Calculated properties

Q: What does DD-PBE0 on HSE06 geometries give for Cu on Hf's site in HfSiO4 (I41/amd) (charge -2, spin 1/2, about C2v symmetry)?
A: The net spin on all the Cu atoms is 0.86 electrons, the net spin on all the Hf atoms is 0.00 electrons, the net spin on all the O atoms is 0.13 electrons and the net spin on all the Si atoms is 0.01 electrons.

Task: estimate the PBEsol on HSE06 geometries result for Cu on Mg's site in MgO (Fm-3m) (charge +1, spin 1, about Oh symmetry).
Answer: net spin on all the Cu atoms 0.89 electrons, net spin on all the Mg atoms 0.03 electrons and net spin on all the O atoms 1.09 electrons